Simulation summary

At the r²SCAN on HSE06 geometries level, the Ti_i defect in β-silicon nitride (charge 0, spin 1, about Ci symmetry, nucleus: Si with 4 N at 1.73 to 1.74 Å, 3.47 Å from the atom with the most spin, mean of 2 alike, the higher in isotropic coupling's size of 2 such) (remark: this charge is never the stable one; the isotropic part lacks core polarization) shows an isotropic ²⁹Si hyperfine coupling a of -13.1 MHz and an axial ²⁹Si hyperfine coupling b (A∥ = a + 2b) of -0.44 MHz.

According to r²SCAN on HSE06 geometries, the B_Si–Va_Si complex in Si (silicon) (charge 0, spin 1/2, about Cs symmetry, nucleus: Si with 4 Si at 2.35 to 2.36 Å, 3.81 Å from the atom with the most spin, mean of 2 alike) (remark: the isotropic part lacks core polarization) has an isotropic ²⁹Si hyperfine coupling a of -31.0 MHz and an axial ²⁹Si hyperfine coupling b (A∥ = a + 2b) of -4.54 MHz.

According to DD-PBE0 on HSE06 geometries, the As_Si–H_i complex in alpha-quartz silica [P3_221, no. 154] (charge -1, spin 1/2, about C1 symmetry, nucleus: Si with 4 O at 1.60 to 1.63 Å, 3.04 Å from the atom with the most spin) (remark: this charge is never the stable one; the isotropic part lacks core polarization) has an isotropic ²⁹Si hyperfine coupling a of -10.7 MHz and an axial ²⁹Si hyperfine coupling b (A∥ = a + 2b) of -0.99 MHz.

According to HSE06, the Cu_Si defect in 4H-silicon carbide (4H polytype, charge -2, spin 1/2, on the hexagonal site of Si, about Cs symmetry, nucleus: Si with 4 C at 1.82 to 1.90 Å, 3.08 Å from the atom with the most spin, mean of 4 alike) (remark: the isotropic part lacks core polarization) has an isotropic ²⁹Si hyperfine coupling a of 11.1 MHz and an axial ²⁹Si hyperfine coupling b (A∥ = a + 2b) of -0.38 MHz.